{"formula": "W replacing Zn, plus added H, near the interface of an amorphous Al2O3 layer on amorphous InGaZn4O7", "case": "0.0 Å into the amorphous Al2O3 from interface 1", "xc": "HISS", "remark": "one site in one model; one charge is only metastable; the glass itself may hold the carrier; the passivant doesn't stay bonded at the defect; includes a wider rearrangement of the stack; its depth differs with its charge; the same calculation in HSE06 missed its lab check", "(+2/+1) charge transition level above the VBM of amorphous InGaZn4O7 [eV]": 4.25}
{"formula": "interstitial Cl near the interface of amorphous HfO2 on amorphous InGaZn4O7", "case": "3.2 Å into the amorphous InGaZn4O7 from interface 2, bonded to 3 Hf + 1 In + 1 Zn at charge +3, bonded to 2 Zn at charge -1", "xc": "r2SCAN", "remark": "one site in one model; the glass itself may hold the carrier; not converged with the cell's size; the same calculation in HSE06 missed its lab check", "(+1/-1) charge transition level above the VBM of amorphous InGaZn4O7 [eV]": 0.58}